BEEF-vdW, on RPBE's structures gives a RhTiZn(0001) slab (#164) (slab: large) an energy of adsorption Ead of carbon at the BEEF-vdW level of 1.41 eV, an adsorption energy ΔE_ads of CH3 calculated with the BEEF-vdW functional of 0.15 eV and a BEEF-vdW adsorption energy of C relative to that of CH3 of 1.26 eV.
DFT-r2SCAN gives Sr3MgSn3 (Pmmn) a modulus of rigidity (G) of 24 GPa and a Young's modulus of 59 GPa.
RPBE gives Ti6CO2 (P-31m) an E_ads(H) from RPBE of -0.97 eV.
r2SCAN+rVV10 gives a PSe4Y(01-1) slab (#2) a surface energy γ of 0.2 J/m^2.
HSE06+D3 gives Ag2ZnSnTe4 (I-4) an E_f of -0.2 eV/atom.
DFT-HSE06 predicts that VOBr (Pmmn) has a theoretical smallest valence-to-conduction band separation at the same k-point of 2.95 eV.
DFT-r2SCAN gives Ba2MnGe2O7 (P-421m) a mass density of 4.87 g/cc, a formation energy with respect to competing phases of -15 meV atom⁻¹ and a cohesion energy of 5.33 eV/atom.
DFT-r2SCAN predicts that N in an interstitial position in B2Co9Si4 (#121) has an Eb of one added N atom of -1.67 eV, a relaxation volume Ω_rel of an interstitial nitrogen atom of 8.8 Å³ and a M_tot(host cell + one N atom) − M_tot(host cell) of 1.3 μB.
r2SCAN+rVV10 gives Sc6Te2Zn (#189) a mean atomic volume of 22 Å³ per atom.
r2SCAN+rVV10 predicts that AgBaGdTe3 (#63) has a bulk modulus of 40 GPa.
DFT-r2SCAN predicts that ErSi (Pnma) has a mass density of 7.80 g/cc, a formation energy with respect to competing phases of -70 meV atom⁻¹ and a D(EF) of 0.42 per eV per atom. As measured, it has a density of 7.874 g/cm³ (FeB type, X-ray).
DFT-r2SCAN gives the neutral Cu vacancy in Cu3Er2RbSe5 (#63) (Cu-rich) an E_form of 0.1 eV.
DFT-r2SCAN predicts that Ho2S4Zn (#62) has a bulk modulus of 73 GPa.
DFT-r2SCAN predicts that a SbTiZr(001) slab (#139) has a surface energy γ of 1.4 J/m^2.
r2SCAN+rVV10 gives a S2Si(001) slab (#137) an electron affinity at the semilocal level of 3.98 eV and a semi-local DFT ionization potential (IP) of 5.82 eV.
DFT-r2SCAN gives the neutral N vacancy in CuNSc3 (#74) (N-rich) an E_form of 4.4 eV.
r2SCAN+rVV10 gives minrecordite (C2CaO6Zn) a net magnetization of 0.0 Bohr magnetons per atom.
DFT-PBEsol gives Ge4Y5 (#62) a mass density of 5.81 g/cc, a formation energy with respect to competing phases of 4 meV atom⁻¹ and a D(EF) of 0.54 per eV per atom.
DFT-r2SCAN gives the (001) surface of Sc3CO2 (Immm) a work function of 2.6 eV.
DFT-r2SCAN gives ScIr6Si4 (P-6m2) a bulk modulus of 265 GPa.
r2SCAN+U gives Cr2Li4O16Ti3V3 (#8) (remark: the magnetic order is undecided) a maximum magnetic moment on an individual atom of 2.50 μB, a saturation magnetization of 0.04 T and an energy of the lowest non-ferromagnetic order relative to the ferromagnetic state of -3 meV per magnetic atom.
an estimate of Ce³⁺'s light (r2SCAN+U ΔSCF and a learned potential's force constants) gives Al2Ca3O6 (#148) (remark: in a strongly distorted host) an estimated Stokes shift for trivalent cerium of 0.38 eV and an estimated FWHM of each of the two Ce³⁺ emission bands at 300 K of 265 meV.
DFT-r2SCAN gives Al24B7CoN32 (#1) (remark: the magnetic order is undecided) a net magnetization of 0.1 Bohr magnetons per atom.
a learned potential predicts that Pt2Ga2Al (P-3m1) (pair: Al Ga) has an energy cost of the most favorable two-atom site exchange from a machine learning interatomic potential, in cells relaxed by that potential and not by DFT of 0.02 eV and a machine-learned potential energy difference, lowest competing ordering minus the given structure, in cells relaxed by that potential and not by DFT (smallest cells, or any size if clearly below that structure) of 8 meV atom⁻¹.